compound	space group	theory	result
Al$_{2}$In$_{3}$NP$_{4}$	No. 160	PET-MAD-S 1.6 (machine-learned potential)	formation energy -0.37 eV atom⁻¹
P4SeTe5	C2/m	DFT-LDA	average volume per atom 24.3 Å^3/atom
Ba$_{2}$N$_{2}$Ru	No. 139	DFT (PBEsol)	formation energy -0.45 eV atom⁻¹
BaFO$_{2}$Sc	No. 123	DFT (PBEsol)	formation energy -3.48 eV atom⁻¹
CuRuZr$_{4}$	No. 123	r2SCAN meta-GGA	formation energy -0.29 eV atom⁻¹
BaLuB2O6	R-3	DFT (PBEsol)	elastic tensor component C$_{33}$ 76.08 GPa; elastic tensor component C$_{44}$ 24.52 GPa; Hill-averaged Poisson ratio 0.336; polycrystalline longitudinal sound velocity 4.771 km s⁻¹; polycrystalline transverse sound velocity 2.370 km s⁻¹; elastic Debye temperature θ$_{D}$ 331.1 K
O$_{4}$ScTa	No. 141	HSE06 hybrid DFT	ρ$_{calc}$ 6.109 g/cm³; avg. NN distance r$_{NN}$ 1.882 angstrom; unit-cell edge length a 6.890 angstrom; lattice constant c 6.639 angstrom; mean distance between the tantalum site and the 4 closest atoms 1.841 angstrom
Al$_{3}$Ga$_{2}$N$_{5}$	No. 139	PET-OMAD-S (machine-learned potential)	average κ$_{L}$ at 300 K 21.06 W/m-K; basal-plane (⊥ c) lattice thermal conductivity at T = 300 K 22.94 W/m-K; isotopically pure lattice thermal conductivity κ$_{pure}$ at 300 K, averaged over x, y and z 21.16 W/m-K